According to LDA, RbBeP (P63/mmc) has a formation energy from the elements of -0.43 eV atom⁻¹.
According to HSE06, InCo2AsP (Fmm2) has a formation energy from the elements of 0.10 eV atom⁻¹.
According to PBEsol, La2Y2PtCu3 (Cm) has a formation energy from the elements of -0.43 eV atom⁻¹.
According to LDA, Ta4V6GeSi (P-3m1) (remark: doubtful: it includes the strain energy of another functional's geometry) has a formation energy from the elements of -0.30 eV atom⁻¹.
According to PBEsol, Pr2SeH4 (R-3m) has a formation energy from the elements of -0.96 eV atom⁻¹.
At the HSE06+D3(BJ) level, C5Cl2BrI2N (P21/c) shows a formation energy from the elements of 0.06 eV atom⁻¹.
At the PET-MAD-S 1.6 (machine-learned potential) level, CsKMgPb (Ama2) shows a formation energy from the elements of -0.22 eV atom⁻¹.
At the WC level, Hg3Cd3SSe5 (P3m1) (remark: doubtful: it includes the strain energy of another functional's geometry) shows a formation energy from the elements of -0.38 eV atom⁻¹.
At the r2SCAN+rVV10 level, Ni6Ga2In (C2/m) (remark: doubtful: it includes the strain energy of another functional's geometry) shows a formation energy from the elements of -0.13 eV atom⁻¹.
At the MS-B86bl level, Sn2SO5 (P-421c) (remark: doubtful: it includes the strain energy of another functional's geometry) shows a formation energy from the elements of -1.23 eV atom⁻¹.
According to rVV10, C10H8ClP3 (P-1) has a formation energy from the elements of 0.02 eV atom⁻¹.
According to LDA, Ti17O47 (P2/m) (remark: doubtful: it includes the strain energy of another functional's geometry) has a formation energy from the elements of -2.21 eV atom⁻¹.
At the rev-vdW-DF2 level, In2B2N3As (P3m1) shows a formation energy from the elements of 0.07 eV atom⁻¹.
According to r2SCAN+D3(BJ), RbGeBiI6 (P312) (remark: doubtful: it includes the strain energy of another functional's geometry) has a formation energy from the elements of -0.95 eV atom⁻¹.
According to optB88-vdW, Co7NiGe4 (C2/m) (remark: doubtful: it includes the strain energy of another functional's geometry) has a formation energy from the elements of -0.09 eV atom⁻¹.
At the mBEEF level, Li4RhAg3 (R-3m) shows a formation energy from the elements of -0.23 eV atom⁻¹.
At the PET-OMat-S (machine-learned potential) level, Ti2Pd2GeSi (Pmc21) shows a formation energy from the elements of -0.77 eV atom⁻¹.
According to PBEsol, CoFeAl (I4mm) has a formation energy from the elements of -0.29 eV atom⁻¹.
At the TM level, LiNbO3-type ZnGeO3 (R3c) (remark: doubtful: it includes the strain energy of another functional's geometry) shows a formation energy from the elements of -1.64 eV atom⁻¹.
At the PET-OMAD-S (machine-learned potential) level, Ti3Ga3Al2 (Pmmm) shows a formation energy from the elements of -0.46 eV atom⁻¹.
According to PBEsol, Sn3Ge5Se8 (Cm) has a formation energy from the elements of -0.32 eV atom⁻¹.
According to WC, cubic perovskite BaSiO3 (Pm-3m) has a formation energy from the elements of -2.63 eV atom⁻¹. In experiments on BaSiO3 (P212121), the formation enthalpy is -1623.6 kJ/mol (298 K).
According to LDA, In2O2ClBr (Pmm2) (remark: doubtful: it includes the strain energy of another functional's geometry) has a formation energy from the elements of -1.60 eV atom⁻¹.
According to HSE06, Nb4MoSi3C8 (P3m1) (remark: doubtful: it includes the strain energy of another functional's geometry) has a formation energy from the elements of 0.14 eV atom⁻¹.
According to MACE-MPA-0 (machine-learned potential), Mn2Co3Ni5 (P4/mmm) has a formation energy from the elements of 0.01 eV atom⁻¹.
According to r2SCAN, Co2P2O7 (P21/c) has a formation energy from the elements of -2.05 eV atom⁻¹.
According to PET-OMAD-S (machine-learned potential), chalcopyrite CdSiAs2 (I-42d) has a formation energy from the elements of -0.10 eV atom⁻¹. When CdSiAs2 (I-42d) is measured, the formation enthalpy is -74.5 kJ/mol, or -0.193 eV/atom.
According to PET-OMat-S (machine-learned potential), CuAl3As2Te2 (P-4m2) has a formation energy from the elements of -0.40 eV atom⁻¹.
At the PBEsol level, Mn5Ga2Pb (I-4m2) (remark: not the ground state) shows a formation energy from the elements of 0.23 eV atom⁻¹.
According to PBEsol, UB2C (Pmma) has a formation energy from the elements of -0.40 eV atom⁻¹.
At the r2SCAN level, LiCa2RuO6 (I4/m) shows a formation energy from the elements of -2.04 eV atom⁻¹.
According to PBEsol, CuInNiSn2 (P3m1) has a formation energy from the elements of -0.02 eV atom⁻¹.